Compound  Symmetry  Method  Remark  ΔH$_{mix}$ relative to FeCo$_{3}$Ga$_{4}$ (P4/mmm) and FeRu$_{3}$Ga$_{4}$ (P4/mmm) [meV/atom]
Ga$_{8}$RuCo$_{5}$Fe$_{2}$  I4/mmm  BEEF-vdW  doubtful: it includes the strain energy of another functional's geometry  3.396